Calculated properties

wurtzite BeO by MS-B86bl → calculated VBM–CBM gap 7.9 eV [experimental value: band gap 10.6 eV]
Ruddlesden-Popper Ba$_{2}$SnO$_{4}$ (I4/mmm, no. 139), under biaxial strain of +0.8% in the (001) plane by DFT-PBEsol → calculated VBM–CBM gap 2.7 eV
orthorhombic MoAl$_{3}$ (Fmmm, no. 69) by PBEsol+DMFT → calculated VBM–CBM gap 0.0 eV [experimental value: MoAl3 (phase not stated): band gap 0 eV (metallic, no gap)]
rhombohedral In$_{6}$AlP$_{6}$Sb (R3m, no. 160) by DFT-PBEsol → calculated VBM–CBM gap 0.0 eV
rhombohedral CaCdZn$_{5}$Se$_{7}$ (R3m, no. 160) by DFT-PBEsol → calculated VBM–CBM gap 1.1 eV
monoclinic HfSn$_{2}$GeO$_{8}$ (P2/m, no. 10) by DD-r²SCANH → calculated VBM–CBM gap 4.4 eV
tetragonal LaAuZn$_{2}$Sn (I4mm, no. 107) by HISS → calculated VBM–CBM gap 0.0 eV
orthorhombic TaMoPt$_{4}$ (Pmmm, no. 47) by DFT (r2SCAN) → calculated VBM–CBM gap 0.0 eV
Zr2Cu2GeSiP2 (P-4m2) by MN12-SX → calculated VBM–CBM gap 0.0 eV
B2 LaCd by hybrid DFT (HSE06) → calculated VBM–CBM gap 0.0 eV
tetragonal HfS (I4$_{1}$md, no. 109) by HISS → calculated VBM–CBM gap 0.4 eV
trigonal CoPdNi$_{4}$ (P3m1, no. 156), uniaxial strain ∥ [11$\bar{2}$0]: -1.2% by DFT (r2SCAN) → calculated VBM–CBM gap 0.0 eV